DFT results

- rhombohedral bismuth ferrite, neutral vacant bismuth site, 30-atom cell: PBE net spin magnetisation per cell 1 Bohr magnetons, maximum local spin moment 3.437 Bohr magnetons
- CrZn$_{3}$As$_{2}$Cl$_{2}$ (Cmm2, #35), neutral vacant arsenic site, 32-atom cell: HSE06 net spin magnetisation per cell 15 Bohr magnetons, maximum local spin moment 3.463 Bohr magnetons